Computed values

Task: estimate the RPBE//rev-vdW-DF2 result for splitting of chemisorbed CH3NH2 into adsorbed CH3NH and a hydrogen adatom on Al-terminated NiAl(100).
Answer: forward barrier E_a,fwd, referenced to the adsorbed reactant 0.92 eV and apparent activation energy relative to the gas-phase reactant -0.01 eV